First-principles data

[DFT (r2SCAN)] CoPtIr2Si4 (Pm): calculated density = 11.29 g cm⁻³, average distance from each atom to its closest neighbor = 2.357 angstrom, lattice parameter a = 5.413 angstrom, cell length b = 3.356 angstrom, length of lattice vector c = 6.082 angstrom, angle between the a and c axes of the conventional cell = 90.39 degrees
[hybrid DFT (HSE06)] tetragonal PbNa2F2I4 (I4/mmm, #139): calculated density = 4.566 g cm⁻³, average distance from each atom to its closest neighbor = 2.791 angstrom, lattice parameter a = 8.118 angstrom, length of lattice vector c = 8.817 angstrom, Na-site bond length averaged over the 12 nearest neighbours = 3.766 angstrom
[DFT (PBEsol)] monoclinic Fe5B2 (C2/c, #15): calculated density = 7.728 g cm⁻³, average distance from each atom to its closest neighbor = 2.038 angstrom, lattice parameter a = 11.29 angstrom, cell length b = 4.402 angstrom, length of lattice vector c = 5.246 angstrom, angle between the a and c axes of the conventional cell = 97.26 degrees
[DFT (PBEsol)] Mg4ZrTiFe2Rh8 (I4/mmm): calculated density = 8.434 g cm⁻³, average distance from each atom to its closest neighbor = 2.631 angstrom, lattice parameter a = 6.125 angstrom, length of lattice vector c = 12.29 angstrom, Ti-site bond length averaged over the 8 nearest neighbours = 2.643 angstrom
[DFT (PBEsol)] trigonal Co2Pd5SiGe3 (P3m1, #156): calculated density = 9.439 g cm⁻³, average distance from each atom to its closest neighbor = 2.457 angstrom, lattice parameter a = 4.047 angstrom, length of lattice vector c = 11.11 angstrom, mean radius of the first coordination shell around the palladium site = 2.729 angstrom
[DFT (r2SCAN)] hexagonal WC (P-6m2): calculated density = 15.54 g cm⁻³, average distance from each atom to its closest neighbor = 2.203 angstrom, lattice parameter a = 2.917 angstrom, length of lattice vector c = 2.840 angstrom, minimum W–neighbor distance d_min = 2.203 angstrom [expt.: density 15.6 g/cm³ (hexagonal), a = 2.9, c = 2.83 Å (hexagonal)]
[DFT (r2SCAN)] Sc2NiInO6 (R3): calculated density = 5.251 g cm⁻³, average distance from each atom to its closest neighbor = 2.020 angstrom, lattice parameter a = 5.273 angstrom, length of lattice vector c = 14.16 angstrom, In-site bond length averaged over the 6 nearest neighbours = 2.187 angstrom
[HSE06+D3] cubic silicon tetraiodide (I-43m, #217): calculated density = 3.249 g cm⁻³, average distance from each atom to its closest neighbor = 2.431 angstrom, mean radius of the first coordination shell around the iodine site = 2.431 angstrom [expt.: SiI4 (Pa-3): density 4.1 g/cm³]
[DFT (PBEsol)] Hf3Ni (I4/mmm): calculated density = 13.51 g cm⁻³, average distance from each atom to its closest neighbor = 2.887 angstrom, lattice parameter a = 4.081 angstrom, length of lattice vector c = 17.54 angstrom, Hf-site bond length averaged over the 12 nearest neighbours = 2.959 angstrom
[DFT (r2SCAN)] monoclinic Y3LaSi4 (Cm, #8), Cm ordered phase, 39% dissimilar pairs: calculated density = 4.710 g cm⁻³, average distance from each atom to its closest neighbor = 2.734 angstrom, lattice parameter a = 8.765 angstrom, cell length b = 12.85 angstrom, length of lattice vector c = 6.841 angstrom, angle between the a and c axes of the conventional cell = 108.5 degrees
[DFT (PBEsol)] hexagonal mercury sulfide (P63/mmc, #194): calculated density = 7.731 g cm⁻³, average distance from each atom to its closest neighbor = 2.497 angstrom, lattice parameter a = 4.324 angstrom, length of lattice vector c = 6.171 angstrom, S-site bond length averaged over the 3 nearest neighbours = 2.497 angstrom [expt.: HgS (cinnabar, P3121): density 8.1 g/cm³]
[DFT (r2SCAN)] hexagonal V4C2InSn (P-6m2, #187): calculated density = 7.204 g cm⁻³, average distance from each atom to its closest neighbor = 2.247 angstrom, lattice parameter a = 3.049 angstrom, length of lattice vector c = 13.21 angstrom, In-site bond length averaged over the 6 nearest neighbours = 2.909 angstrom